DFT results

IrP2 (P2_1/c), (010)-oriented surface, 14.5 Å film by HISS => ionization potential 5.46 eV
Bi4S2SeTe3 (Imm2) by DFT (PBEsol) => volume 29.6 Å³/atom
ordered W0.125Mo0.875 (P4/mmm), neutral V_W center, 32-atom cell, W-rich by r2SCAN meta-GGA (remark: doubtful) => formation energy 3.14 eV
Sc2O (I4_1/amd), (110)-oriented surface, 10.8 Å film by r2SCAN+D3(BJ)-ATM => work function 3.18 eV